According to r2SCAN+rVV10, C8H12CuN6O6 (P-1) has a Cu–N nearest-neighbor distance of 1.95 Å.
According to r2SCAN+rVV10, AuBiSr (P63/mmc) has an Au–Bi nearest-neighbor distance of 2.79 Å and a Sr–Au nearest-neighbor distance of 3.54 Å.
At the r2SCAN+rVV10 level, Po (R-3m) shows a Po–Po nearest-neighbor distance of 3.32 Å.
According to r²SCAN, PdPt3Sc4 (P4/mmm) has a Sc–Pt nearest-neighbor distance of 2.84 Å and a Sc–Pd nearest-neighbor distance of 2.85 Å.